Relaxed structures from a DFT study of interstitial O near the interface of SiO2 on the polar faces of 4H-SiC

They can include metastable forms and reference structures, such as a clean host or a free molecule. Learned potentials proposed many of the starting structures, and made any amorphous part.

A periodic cell (C91H8O64Si120, charge -2), relaxed in r2SCAN:
283
Lattice="11.0972 0 0 -0.4268 11.089 0 -0.8096 0.6209 25.9901" pbc="T T T"
C 4.949 1.642 0.663
C 1.01 5.277 0.749
C 6.214 6.814 0.68
C 3.207 7.558 0.663
C 8.305 9.032 0.702
C 10.897 0.099 0.776
C 7.995 1.023 0.757
C 1.938 2.36 0.802
C 10.052 3.035 0.809
C 7.066 3.878 0.787
C 4.093 4.589 0.841
C 9.225 6.053 0.822
C 0.219 8.271 0.82
C 5.335 9.791 0.793
C 2.363 10.518 0.762
Si 2.824 5.791 1.221
Si 6.616 2.169 1.337
Si 3.671 2.923 1.317
Si 5.731 5.092 1.315
Si 7.882 7.302 1.335
Si 4.904 8.036 1.296
Si 1.957 8.767 1.332
Si 7.055 10.304 1.278
Si 4.067 11.028 1.346
Si 1.519 0.635 1.375
Si 0.652 3.558 1.392
Si 8.765 4.305 1.392
Si -0.179 6.564 1.436
Si 10.02 9.483 1.372
Si 9.671 1.346 1.503
C 6.623 2.135 3.243
C 2.755 5.831 3.208
C 7.909 7.305 3.237
C 4.914 8.042 3.216
C 1.934 8.781 3.246
C 7.06 10.294 3.206
C 4.065 11.014 3.249
C 1.503 0.642 3.273
C 9.634 1.369 3.344
C 3.642 2.846 3.255
C 0.653 3.588 3.284
C 8.769 4.34 3.276
C 5.79 5.101 3.254
C -0.194 6.555 3.303
C 10.029 9.505 3.266
Si 2.375 4.106 3.849
Si 4.477 6.313 3.829
Si 6.616 8.547 3.828
Si 6.195 0.413 3.857
Si 3.215 1.147 3.883
Si 0.246 1.874 3.92
Si 8.325 2.617 3.886
Si 5.338 3.376 3.856
Si 10.478 4.825 3.892
Si 7.472 5.582 3.869
Si 1.524 7.054 3.874
Si 9.609 7.787 3.882
Si 3.641 9.278 3.851
Si 0.653 10.003 3.874
Si 8.754 10.731 3.896
C 6.616 8.548 5.745
C 6.194 0.402 5.765
C 3.207 1.141 5.793
C 0.227 1.878 5.807
C 8.323 2.618 5.78
C 5.343 3.364 5.771
C 2.366 4.105 5.77
C 10.47 4.834 5.784
C 7.48 5.586 5.772
C 4.481 6.328 5.752
C 1.509 7.064 5.779
C 9.608 7.794 5.779
C 3.634 9.283 5.767
C 0.643 10.013 5.784
C 8.748 10.739 5.788
Si 1.504 0.647 6.408
Si 9.603 1.38 6.384
Si 6.611 2.123 6.38
Si 3.639 2.871 6.39
Si 0.664 3.612 6.386
Si 8.755 4.348 6.377
Si 5.759 5.098 6.362
Si 2.786 5.83 6.385
Si -0.196 6.566 6.376
Si 7.891 7.315 6.367
Si 4.91 8.049 6.369
Si 1.93 8.785 6.39
Si 10.034 9.516 6.397
Si 7.038 10.261 6.392
Si 4.061 11.002 6.394
C 1.496 0.656 8.306
C 9.596 1.379 8.267
C 6.604 2.114 8.274
C 3.636 2.87 8.3
C 0.66 3.615 8.272
C 8.75 4.345 8.265
C 5.75 5.102 8.258
C 2.779 5.832 8.294
C -0.198 6.572 8.261
C 7.882 7.324 8.254
C 4.909 8.055 8.277
C 1.926 8.79 8.291
C 10.03 9.524 8.293
C 7.035 10.268 8.298
C 4.058 11.005 8.301
Si 7.011 3.847 8.845
Si 9.179 6.104 8.835
Si 7.893 0.906 8.919
Si 4.905 1.637 8.941
Si 1.929 2.389 8.923
Si 10.054 3.094 8.853
Si 4.056 4.597 8.915
Si 1.069 5.337 8.908
Si 6.183 6.822 8.895
Si 3.209 7.561 8.913
Si 0.217 8.291 8.905
Si 8.315 9.036 8.91
Si 5.329 9.772 8.928
Si 2.352 10.513 8.921
Si -0.646 11.255 8.912
C 10.058 3.085 10.717
C 6.997 3.84 10.703
C 9.173 6.112 10.69
C 7.892 0.915 10.839
C 1.922 2.4 10.832
C 4.055 4.601 10.825
C 1.062 5.337 10.819
C 6.179 6.824 10.801
C 3.208 7.57 10.819
C 0.207 8.289 10.803
C 8.309 9.039 10.813
C 5.324 9.777 10.84
C 2.342 10.519 10.816
C -0.655 11.266 10.811
C 4.899 1.637 10.876
Si 8.743 4.346 11.111
Si 1.485 0.668 11.413
Si 0.612 3.612 11.441
Si 5.783 5.086 11.399
Si 2.78 5.845 11.427
Si -0.246 6.555 11.402
Si 7.894 7.293 11.401
Si 1.911 8.795 11.425
Si 10.026 9.535 11.407
Si 9.599 1.418 11.458
Si 6.619 2.156 11.462
Si 3.62 2.888 11.487
Si 4.911 8.056 11.471
Si 7.032 10.274 11.451
Si 4.036 10.989 11.492
C 8.745 4.333 12.838
C 1.484 0.671 13.273
C 5.824 5.078 13.288
C 2.798 5.864 13.312
C -0.279 6.529 13.311
C 7.908 7.267 13.304
C 1.885 8.793 13.304
C 10.024 9.553 13.281
C 7.026 10.277 13.344
C 9.593 1.448 13.44
C 6.626 2.175 13.406
C 3.598 2.907 13.441
C 0.571 3.615 13.381
C 4.92 8.053 13.422
C 4.026 10.973 13.425
Si 7.646 5.433 13.816
Si 8.366 2.874 13.896
Si 2.269 4.19 13.945
Si 10.209 4.784 13.854
Si 4.551 6.296 13.922
Si 1.435 7.061 13.883
Si 9.603 7.811 13.869
Si 0.624 10.042 13.897
Si 8.736 10.775 13.94
Si 6.175 0.425 13.987
Si 3.166 1.143 13.97
Si 0.236 1.872 13.99
Si 5.349 3.412 13.976
Si 6.663 8.523 13.973
Si 3.555 9.207 14.062
C 8.738 4.399 15.163
H 1.291 7.126 15.329
O 2.043 4.521 15.521
O 9.531 7.951 15.504
O 0.668 10.217 15.545
O 6.067 0.438 15.605
O 2.95 1.03 15.603
O 5.466 3.636 15.614
O 4.736 6.168 15.561
O 6.975 8.566 15.609
O 8.732 10.522 15.573
O 0.43 1.67 15.654
O 3.301 8.922 15.684
Si 8.47 9.014 16.143
Si 1.521 0.553 16.236
H 8.724 4.441 16.249
Si 5.113 4.921 16.541
Si 2.314 5.123 16.985
H 10.341 1.794 17.054
O 2.351 6.74 17.124
Si 6.155 0.783 17.17
Si 2.996 8.242 17.151
O 7.381 1.81 17.374
O 3.783 4.59 17.405
O 4.809 1.53 17.689
O 6.194 5.304 17.671
O 8.694 8.989 17.712
O 1.195 11.511 17.837
O 9.952 1.55 17.905
O 1.239 4.34 17.896
O 4.433 8.206 17.878
O 5.954 10.444 17.915
O 1.989 9.105 18.082
Si 8.574 2.203 18.396
O 8.696 3.83 18.479
O 8.87 6.535 18.721
Si 5.479 9.107 18.711
Si 8.306 8.039 18.959
O 6.694 8.098 19.049
Si 1.418 10.34 18.976
Si 4.436 2.267 19.092
O 2.864 2.621 19.181
Si 1.655 3.682 19.325
Si 5.812 5.075 19.277
O 5.351 3.539 19.408
Si 8.658 5.109 19.482
O -0.007 10.061 19.669
O 8.174 1.56 19.82
H 4.802 6.007 19.756
O 0.39 2.963 20.023
O 7.18 5.212 20.136
O 4.814 9.603 20.085
O 4.873 1.211 20.217
O 2.067 4.987 20.176
O 2.457 10.678 20.194
O 8.927 8.688 20.275
O 9.786 4.912 20.609
Si 4.005 10.843 20.731
Si 10.013 9.74 20.847
Si -0.476 3.657 21.229
Si 8.672 1.274 21.334
O 9.215 11.062 21.336
Si 1.78 5.377 21.725
O 9.575 2.559 21.768
O 1.132 6.856 21.798
O -0.356 9.009 22.065
O 7.338 1.095 22.244
O 0.629 4.293 22.249
O 4.484 10.894 22.271
O 3.244 5.268 22.364
Si 0.144 7.664 22.815
Si 6.035 0.63 23.142
O 9.96 6.695 23.15
O 5.266 1.86 23.85
Si 3.693 5.432 23.941
O 8.865 4.429 24.111
O 5.218 6.048 24.095
O 0.88 8.095 24.151
O 9.849 2.044 24.339
O 6.775 8.314 24.27
O 4.139 8.398 24.332
O 8.722 10.441 24.328
O 6.167 10.765 24.309
O 0.062 11.219 24.345
O 2.726 1.445 24.351
O 3.725 3.87 24.35
O 2.608 6.498 24.447
O 2.392 9.907 24.377
Si 9.618 5.852 24.483
Si 2.486 8.214 24.728
Si 4.008 2.352 24.769
Si 5.411 7.531 24.781
Si 7.324 9.751 24.832
Si 1.593 11.167 24.888
Si 9.71 11.63 24.901
Si 8.855 3.106 25.074
O 7.52 2.103 25.347
O -0.08 5.633 25.305
O 8.569 6.735 25.357
H 1.094 3.01 25.694
H 6.253 4.521 25.68
H -0.585 8.836 25.715
H 4.468 10.401 25.69

A periodic cell (C91H8O64Si120, charge +1, net moment 1 μB), relaxed in r2SCAN:
283
Lattice="11.0972 0 0 -0.4268 11.089 0 -0.8096 0.6209 25.9901" pbc="T T T"
O 1.845 5.588 0.238
C 0.622 5.152 0.399
C 4.179 4.636 0.542
C 4.919 1.636 0.635
C 3.244 7.703 0.647
C 10.846 0.109 0.741
C 7.925 1.011 0.744
C 1.886 2.408 0.733
C 6.157 6.877 0.683
C 8.274 9.026 0.685
C 2.308 10.562 0.734
C 9.936 2.997 0.755
C 7.043 3.861 0.775
C 9.083 6.039 0.765
C 0.194 8.26 0.768
C 5.317 9.846 0.775
Si 3.642 2.915 1.238
Si 3.071 5.958 1.248
Si 5.811 5.126 1.308
Si 4.921 8.14 1.338
Si 1.908 8.824 1.344
Si 7.032 10.321 1.277
Si 1.456 0.661 1.362
Si 6.577 2.159 1.357
Si 0.506 3.459 1.371
Si 8.713 4.283 1.397
Si 10.742 6.606 1.389
Si 7.821 7.344 1.357
Si 9.982 9.497 1.359
Si 4.026 11.05 1.351
Si 9.596 1.325 1.487
C 2.78 5.853 3.117
C 1.468 0.673 3.241
C 6.588 2.149 3.237
C 3.624 2.9 3.155
C 0.612 3.617 3.221
C 5.749 5.117 3.201
C -0.226 6.552 3.227
C 7.876 7.322 3.231
C 4.893 8.082 3.218
C 1.904 8.81 3.22
C 10.004 9.519 3.239
C 7.036 10.311 3.192
C 4.032 11.037 3.23
C 9.598 1.383 3.319
C 8.733 4.35 3.257
Si 5.315 3.39 3.849
Si 2.349 4.123 3.801
Si 4.482 6.353 3.845
Si 1.498 7.078 3.824
Si 6.168 0.427 3.864
Si 3.186 1.179 3.853
Si 0.205 1.888 3.912
Si 8.293 2.625 3.893
Si 10.436 4.837 3.881
Si 7.447 5.596 3.867
Si 9.581 7.808 3.878
Si 6.598 8.579 3.852
Si 3.61 9.311 3.866
Si 0.619 10.03 3.874
Si 8.727 10.747 3.9
C 5.314 3.384 5.742
C 2.341 4.128 5.71
C 7.448 5.597 5.748
C 4.461 6.346 5.732
C 1.491 7.071 5.719
C 6.596 8.566 5.741
C 6.17 0.416 5.752
C 3.185 1.174 5.751
C 0.202 1.901 5.78
C 8.297 2.63 5.767
C 10.445 4.85 5.753
C 9.592 7.805 5.755
C 3.609 9.304 5.754
C 0.623 10.033 5.763
C 8.728 10.754 5.774
Si 1.484 0.671 6.403
Si 9.58 1.396 6.389
Si 6.586 2.137 6.384
Si 3.613 2.895 6.385
Si 0.642 3.631 6.378
Si 8.731 4.36 6.377
Si 5.735 5.111 6.371
Si 2.762 5.845 6.376
Si -0.213 6.577 6.369
Si 7.87 7.328 6.37
Si 4.888 8.072 6.381
Si 1.908 8.798 6.384
Si 10.015 9.532 6.4
Si 7.018 10.28 6.404
Si 4.037 11.027 6.394
C 8.735 4.359 8.247
C 5.73 5.115 8.247
C -0.21 6.583 8.241
C 7.867 7.335 8.239
C 1.48 0.673 8.287
C 9.58 1.394 8.256
C 6.583 2.129 8.261
C 3.613 2.89 8.28
C 0.646 3.631 8.252
C 2.76 5.844 8.271
C 4.889 8.068 8.268
C 1.908 8.797 8.272
C 10.014 9.536 8.279
C 7.017 10.283 8.289
C 4.035 11.024 8.286
Si 6.995 3.86 8.846
Si 9.166 6.116 8.834
Si 7.876 0.921 8.924
Si 4.883 1.655 8.945
Si 1.911 2.404 8.929
Si 10.042 3.109 8.857
Si 4.035 4.612 8.922
Si 1.055 5.348 8.915
Si 6.167 6.835 8.898
Si 3.19 7.568 8.921
Si 0.2 8.302 8.906
Si 8.299 9.049 8.912
Si 5.31 9.788 8.93
Si 2.332 10.524 8.919
Si -0.662 11.268 8.914
C 10.053 3.098 10.716
C 6.987 3.851 10.694
C 9.164 6.122 10.68
C 7.88 0.926 10.831
C 1.908 2.412 10.832
C 4.038 4.612 10.827
C 1.053 5.345 10.822
C 6.168 6.833 10.791
C 3.193 7.57 10.825
C 0.194 8.297 10.793
C 8.297 9.048 10.803
C 5.31 9.787 10.831
C 2.327 10.526 10.804
C -0.667 11.277 10.802
C 4.88 1.654 10.87
Si 8.734 4.357 11.116
Si 1.473 0.677 11.42
Si 5.772 5.095 11.402
Si -0.256 6.564 11.409
Si 7.883 7.302 11.401
Si 1.897 8.801 11.429
Si 10.015 9.545 11.408
Si 9.588 1.428 11.464
Si 6.607 2.167 11.462
Si 3.601 2.904 11.51
Si 0.605 3.624 11.468
Si 2.765 5.846 11.467
Si 4.902 8.063 11.475
Si 7.021 10.283 11.453
Si 4.021 11.001 11.488
C 8.739 4.341 12.838
C 1.477 0.68 13.275
C 5.815 5.082 13.281
C -0.285 6.536 13.309
C 7.901 7.273 13.296
C 1.878 8.799 13.302
C 10.017 9.561 13.276
C 7.02 10.282 13.34
C 9.585 1.455 13.44
C 6.619 2.178 13.393
C 0.566 3.628 13.421
C 2.783 5.86 13.372
C 4.919 8.056 13.417
C 4.018 10.982 13.407
C 3.583 2.922 13.472
Si 7.636 5.44 13.814
Si 8.355 2.881 13.897
Si 10.196 4.796 13.867
Si 4.554 6.3 13.939
Si 1.42 7.075 13.911
Si 9.596 7.818 13.863
Si 0.618 10.047 13.9
Si 8.729 10.781 13.944
Si 6.166 0.43 13.977
Si 3.163 1.148 13.976
Si 0.226 1.876 14.007
Si 5.348 3.414 13.976
Si 6.662 8.529 13.979
Si 3.555 9.218 14.044
Si 2.247 4.197 14.061
C 8.719 4.41 15.164
H 1.258 7.15 15.358
O 9.539 7.952 15.493
O 0.671 10.214 15.546
O 6.037 0.437 15.592
O 2.957 1.028 15.609
O 5.511 3.623 15.608
O 4.793 6.163 15.569
O 6.989 8.569 15.612
O 8.735 10.526 15.576
O 0.429 1.662 15.668
O 1.993 4.478 15.68
O 3.323 8.943 15.661
Si 8.489 9.015 16.146
Si 1.531 0.547 16.239
H 8.698 4.451 16.25
Si 5.187 4.912 16.537
H 10.396 1.744 17.106
Si 2.401 5.131 17.118
O 2.443 6.746 17.105
Si 3.075 8.244 17.121
Si 6.211 0.749 17.154
O 7.436 1.792 17.306
O 3.882 4.564 17.427
O 6.279 5.279 17.667
O 8.761 8.964 17.714
O 4.877 1.449 17.774
O 4.538 8.179 17.793
O 1.217 11.504 17.842
O 6.082 10.406 17.869
O 10.001 1.519 17.961
O 2.083 9.102 18.073
Si 8.591 2.151 18.377
O 1.51 4.591 18.359
O 8.722 3.771 18.524
Si 5.581 9.064 18.636
O 8.958 6.477 18.697
Si 8.391 7.98 18.937
Si 1.474 10.321 18.95
O 6.779 8.058 19.041
Si 4.564 2.216 19.173
O 3.007 2.623 19.328
Si 5.889 5.037 19.263
O 5.511 3.477 19.43
Si 8.705 5.076 19.485
Si 1.886 3.717 19.685
H 4.831 5.924 19.739
O 0.067 10.006 19.675
O 8.129 1.447 19.764
O 4.861 9.552 19.986
O 7.234 5.24 20.146
O 0.533 2.992 20.211
O 2.505 10.663 20.175
O 4.969 1.16 20.323
O 9.042 8.571 20.282
O 9.798 4.863 20.655
Si 4.056 10.755 20.675
Si 10.072 9.688 20.82
O 2.397 4.673 20.93
Si 8.646 1.16 21.258
Si -0.527 3.585 21.292
O 9.227 10.98 21.302
O 9.504 2.463 21.717
O 0.951 6.672 21.839
O -0.285 9.03 22.111
O 7.336 0.929 22.206
Si 1.601 5.235 22.231
O 4.511 10.641 22.234
O 0.369 4.187 22.532
Si 0.078 7.63 22.799
Si 5.601 11.533 23.049
O 9.766 6.834 23.167
O 2.484 5.512 23.573
O 5.189 1.596 23.78
O 8.453 4.409 24.017
O 1.023 7.908 24.11
O 4.098 3.717 24.235
O 6.606 8.312 24.221
O 9.676 2.052 24.302
Si 9.18 5.852 24.296
O 5.093 6.002 24.292
O 3.868 8.14 24.252
O 2.325 10.093 24.303
O 8.689 10.386 24.322
O 6.139 10.715 24.33
O -0.027 11.294 24.309
O 2.614 1.584 24.357
Si 3.693 5.197 24.614
Si 4.067 2.212 24.732
Si 5.29 7.535 24.793
Si 2.383 8.545 24.758
Si 7.282 9.703 24.816
Si 1.477 11.324 24.875
Si 9.6 11.651 24.859
Si 8.653 3.099 25.007
O -0.608 5.408 25.156
O 7.347 2.1 25.336
O 8.282 6.751 25.311
H 0.997 3.026 25.627
H 6.247 4.487 25.67
H -0.639 8.873 25.663
H 4.474 10.462 25.673

A periodic cell (C91H8O64Si120, charge +2), relaxed in r2SCAN:
283
Lattice="11.0972 0 0 -0.4268 11.089 0 -0.8096 0.6209 25.9901" pbc="T T T"
C 0.765 4.751 0.244
C 4.01 4.655 0.512
C 4.917 1.643 0.636
C 3.208 7.677 0.637
C 10.829 0.12 0.74
C 7.905 1.005 0.731
C 1.898 2.304 0.727
C 9.915 2.976 0.733
O 1.216 5.923 0.701
C 9.268 6.022 0.75
C 6.168 6.859 0.686
C 8.269 9.022 0.685
C 2.324 10.554 0.734
C 7.015 3.889 0.76
C 0.186 8.369 0.792
C 5.3 9.831 0.768
Si 3.617 2.888 1.244
Si 5.743 5.134 1.304
Si 2.957 5.988 1.291
Si 7.86 7.326 1.344
Si 4.915 8.121 1.339
Si 7.015 10.309 1.277
Si 1.452 0.604 1.379
Si 6.572 2.169 1.354
Si 0.509 3.317 1.37
Si 8.723 4.293 1.377
Si 1.916 8.854 1.36
Si 9.953 9.54 1.379
Si 4.031 11.053 1.358
Si 9.572 1.313 1.485
Si -0.285 6.772 1.483
C 2.772 5.865 3.144
C 1.462 0.667 3.247
C 6.586 2.157 3.23
C 3.614 2.901 3.151
C 0.612 3.622 3.193
C 8.733 4.361 3.235
C 5.73 5.117 3.191
C 7.884 7.317 3.217
C 4.888 8.081 3.214
C 1.908 8.82 3.232
C 7.03 10.313 3.187
C 4.031 11.042 3.231
C 9.59 1.389 3.312
C -0.211 6.585 3.27
C 9.993 9.532 3.252
Si 2.346 4.125 3.81
Si 6.597 8.579 3.847
Si 6.167 0.433 3.868
Si 3.182 1.178 3.862
Si 0.198 1.886 3.916
Si 8.289 2.634 3.891
Si 5.307 3.39 3.852
Si 10.434 4.846 3.871
Si 7.44 5.597 3.858
Si 4.479 6.357 3.859
Si 1.51 7.1 3.872
Si 9.569 7.826 3.904
Si 3.615 9.319 3.878
Si 0.613 10.033 3.895
Si 8.716 10.756 3.911
C 5.309 3.387 5.739
C 2.337 4.132 5.71
C 10.446 4.856 5.74
C 7.444 5.6 5.737
C 4.459 6.351 5.737
C 1.493 7.081 5.744
C 6.594 8.569 5.734
C 6.169 0.422 5.75
C 3.182 1.178 5.752
C 0.199 1.908 5.777
C 8.295 2.639 5.759
C 9.586 7.812 5.767
C 3.61 9.309 5.759
C 0.62 10.036 5.773
C 8.723 10.762 5.777
Si 1.481 0.677 6.411
Si 9.575 1.404 6.394
Si 6.584 2.143 6.387
Si 3.61 2.898 6.391
Si 0.638 3.637 6.382
Si 8.729 4.366 6.376
Si 5.733 5.114 6.375
Si 2.763 5.848 6.391
Si -0.216 6.582 6.379
Si 7.864 7.331 6.376
Si 4.888 8.076 6.389
Si 1.909 8.809 6.404
Si 10.01 9.54 6.413
Si 7.014 10.284 6.409
Si 4.037 11.033 6.402
C 8.734 4.365 8.242
C 5.729 5.118 8.246
C -0.212 6.587 8.243
C 7.863 7.339 8.239
C 1.477 0.679 8.289
C 9.578 1.4 8.255
C 6.582 2.135 8.259
C 3.611 2.895 8.28
C 0.644 3.637 8.251
C 2.759 5.848 8.276
C 4.888 8.072 8.27
C 1.907 8.804 8.28
C 10.01 9.542 8.284
C 7.014 10.287 8.288
C 4.034 11.029 8.287
Si 6.995 3.865 8.848
Si 9.163 6.12 8.839
Si 7.874 0.926 8.928
Si 4.882 1.661 8.949
Si 1.909 2.41 8.933
Si 10.04 3.115 8.86
Si 4.034 4.615 8.929
Si 1.053 5.353 8.921
Si 6.165 6.838 8.904
Si 3.189 7.573 8.929
Si 0.197 8.308 8.913
Si 8.296 9.053 8.917
Si 5.308 9.793 8.936
Si 2.33 10.532 8.927
Si -0.665 11.274 8.92
C 10.051 3.103 10.715
C 6.986 3.856 10.693
C 9.162 6.126 10.681
C 7.878 0.93 10.83
C 1.906 2.417 10.832
C 4.038 4.617 10.828
C 1.051 5.35 10.823
C 6.166 6.837 10.792
C 3.192 7.574 10.827
C 0.192 8.302 10.796
C 8.295 9.052 10.804
C 5.309 9.791 10.832
C 2.325 10.532 10.807
C -0.669 11.282 10.804
C 4.879 1.659 10.87
Si 8.732 4.362 11.119
Si 1.471 0.683 11.423
Si 5.771 5.099 11.406
Si -0.258 6.568 11.414
Si 7.882 7.306 11.407
Si 1.896 8.806 11.433
Si 10.013 9.55 11.412
Si 9.586 1.434 11.468
Si 6.606 2.171 11.465
Si 3.6 2.909 11.513
Si 0.603 3.629 11.471
Si 2.764 5.851 11.47
Si 4.901 8.067 11.48
Si 7.02 10.286 11.456
Si 4.02 11.006 11.491
C 8.738 4.345 12.841
C 1.475 0.684 13.276
C 5.814 5.086 13.282
C -0.286 6.541 13.311
C 7.9 7.277 13.299
C 1.877 8.803 13.304
C 10.015 9.566 13.278
C 7.02 10.286 13.34
C 9.583 1.46 13.44
C 6.618 2.182 13.394
C 0.564 3.633 13.42
C 2.782 5.865 13.371
C 4.919 8.061 13.418
C 4.017 10.986 13.407
C 3.582 2.927 13.469
Si 7.635 5.444 13.817
Si 8.354 2.885 13.9
Si 10.194 4.8 13.87
Si 4.553 6.304 13.94
Si 1.42 7.079 13.913
Si 9.596 7.822 13.867
Si 0.617 10.052 13.901
Si 8.729 10.785 13.946
Si 6.165 0.432 13.975
Si 3.163 1.153 13.976
Si 0.224 1.881 14.008
Si 5.346 3.417 13.977
Si 6.662 8.534 13.983
Si 3.555 9.222 14.047
Si 2.247 4.2 14.056
C 8.718 4.413 15.165
H 1.258 7.154 15.359
O 9.539 7.958 15.497
O 0.672 10.219 15.547
O 6.04 0.427 15.589
O 2.958 1.036 15.607
O 5.508 3.626 15.609
O 4.789 6.166 15.57
O 6.989 8.574 15.615
O 8.734 10.533 15.579
O 0.427 1.667 15.668
O 1.995 4.481 15.673
O 3.326 8.945 15.662
Si 8.488 9.021 16.149
Si 1.531 0.553 16.235
H 8.698 4.455 16.251
Si 5.184 4.915 16.537
Si 6.216 0.741 17.149
H 10.402 1.737 17.113
Si 2.399 5.134 17.109
O 2.438 6.749 17.109
Si 3.077 8.244 17.121
O 7.442 1.782 17.299
O 3.879 4.569 17.429
O 6.275 5.282 17.668
O 8.758 8.973 17.719
O 4.886 1.446 17.767
O 4.539 8.175 17.796
O 1.217 11.512 17.838
O 6.084 10.402 17.872
O 10.008 1.519 17.97
O 2.086 9.106 18.073
O 1.5 4.58 18.341
Si 8.592 2.147 18.371
O 8.715 3.768 18.513
Si 5.581 9.062 18.638
O 8.952 6.481 18.688
Si 8.391 7.985 18.938
Si 1.475 10.328 18.939
O 6.781 8.063 19.057
Si 4.567 2.212 19.16
O 3.002 2.596 19.3
Si 5.88 5.04 19.261
O 5.497 3.482 19.433
Si 8.694 5.077 19.464
Si 1.886 3.691 19.649
H 4.829 5.932 19.744
O 0.065 10.016 19.664
O 8.129 1.448 19.765
O 4.858 9.551 19.988
O 7.231 5.237 20.143
O 0.533 2.979 20.197
O 2.498 10.669 20.173
O 4.971 1.162 20.319
O 9.056 8.565 20.287
O 9.794 4.864 20.632
Si 4.05 10.758 20.662
Si 10.078 9.696 20.807
O 2.418 4.643 20.895
Si 8.647 1.161 21.254
Si -0.532 3.585 21.258
O 9.229 10.979 21.312
O 9.506 2.467 21.716
O 1.031 6.701 21.769
O -0.253 9.045 22.102
O 7.342 0.93 22.218
Si 1.616 5.235 22.164
O 4.493 10.65 22.229
O 0.362 4.221 22.493
Si 0.152 7.64 22.736
Si 5.6 11.519 23.038
O 9.868 6.781 23.087
O 2.462 5.501 23.539
O 5.206 1.578 23.809
O 8.543 4.404 24.025
O 1.051 7.853 24.101
O 4.078 3.708 24.247
Si 9.317 5.816 24.214
O 9.679 2.026 24.289
O 5.059 5.986 24.309
O 3.89 8.154 24.265
O 6.665 8.233 24.273
O 2.313 10.075 24.295
O 8.693 10.363 24.323
O 6.128 10.647 24.296
O -0.026 11.278 24.322
O 2.62 1.567 24.355
Si 3.648 5.188 24.589
Si 4.069 2.199 24.733
Si 2.391 8.533 24.747
Si 5.296 7.515 24.801
Si 7.289 9.677 24.813
Si 1.481 11.311 24.874
Si 9.599 11.628 24.857
Si 8.654 3.061 24.994
O -0.328 5.334 25.016
O 7.34 2.083 25.318
O 8.581 6.753 25.305
H 1.013 2.907 25.622
H 6.218 4.494 25.655
H -0.658 8.917 25.689
H 4.464 10.453 25.665
